First-principles data

compound  symmetry  case  method  remark  result
Si  Fd3̄m, cubic  Sb substituting for Si at an extrinsic stacking fault (ESF) on (111), charge +1  HSE06 on r²SCAN geometries (VASP)  not checked against measurements  segregation energy at the site closest to the fault plane (negative = bound) 0.000 eV; segregation energy at the lowest-energy site near the fault (negative = bound) -0.045 eV
low-density a-InGaZnO₄ (ρ = 5.53 g/cm³)  -  Zn atom (bonded to 4 O; to 5 O without the defect; 3.58 Å from the defect) at interstitial H (charge -1; as a hydroxyl; nearest metals Ga at 2.3 Å, Zn at 2.4 Å, Zn at 2.7 Å, Ga at 2.8 Å and In at 2.9 Å)  r2SCAN  not checked against measurements; a learned potential made the glass; metals trap two of the electrons, and in HSE06 such forms are almost never as stable as charge +1; without the cell's charged background, about 0.2 eV higher per unit of positive charge; with the core hole its sign may differ  initial-state Zn 1s core-level binding energy shift relative to the Zn average in the defect-free film 0.50 eV; initial-state Zn 1s core-level binding energy shift relative to the same atom in the defect-free structure 0.49 eV
fcc Cu(111) / D022 Al3Ta(112) junction  -  listed from the bottom up, matched at 15:3 surface cells, strained by up to 2.4%, each crystal's close-packed rows turned from the last one's by 11°  PBEsol with spin–orbit coupling + Landauer transport  the same calculation in r2SCAN missed its lab check on sharp joins of pure metals; an idealized interface; sensitive to the cell, as the crystal has few channels  resistance–area product (RA) 7.74 fΩ m²; mean reflection coefficient for electrons arriving from the bottom Cu layer 92.8 %; mean interface reflection probability for electrons from the upper Al₃Ta 32.2 %; area-normalized Landauer conductance 0.08076 ×10¹⁵ S/m²
neutral Mo atom interacting with a neutral Xe atom in vacuum  -  lowest electronic state found, spin-unrestricted  scalar-relativistic LDA  unlike r2SCAN's  number of spin-up minus spin-down electrons with the atoms 1 Å apart 0.00; number of spin-up minus spin-down electrons with the atoms 1.3 Å apart 2; number of spin-up minus spin-down electrons with the atoms 1.4 Å apart 0.00; number of spin-up minus spin-down electrons with the atoms 2.2 Å apart 4